Task: estimate the r2SCAN with semicore states result for an In atom (bonded to 6 O at 2.09 to 2.63 Å) in amorphous InGaZnO4 cooled from the melt at 3 K/ps (quenched sample no. 8, free of defects) (remark: such values missed their lab check, which had only other elements; a learned potential made the glass).
Answer: quadrupole coupling C_Q of ¹¹⁵In -268 MHz